Simulation summary

CuSe3TlZr in Cmcm, no. 63, (1 1 0) face, 11.0 Å film
functional: HSE06
average nearest-neighbor distance: 2.561 Å
slab thickness d between the centres of the outermost atoms: 10.27 Å
separation of the closest pair of atoms: 2.329 Å

GaTi3, (111) surface slab, about 9 Å thick, with Al for the outermost Ga
functional: PBEsol
average nearest-neighbor distance: 2.723 Å
distance between the outermost atomic planes: 7.179 Å
nearest-neighbour distance from a substitution site to the rest of the slab: 2.820 Å

AsIn4P3 in P3m1, no. 156, (11-20) face, 10.5 Å film
functional: HSE06
average nearest-neighbor distance: 2.540 Å
slab thickness d between the centres of the outermost atoms: 9.099 Å
separation of the closest pair of atoms: 2.484 Å

AuMg3Pd2Sc3, (10-10) surface slab, about 12 Å thick (on the ordered crystal's own axes), with In for the outermost Mg
functional: PBEsol
average nearest-neighbor distance: 2.704 Å
distance between the outermost atomic planes: 10.82 Å
nearest-neighbour distance from a substitution site to the rest of the slab: 2.728 Å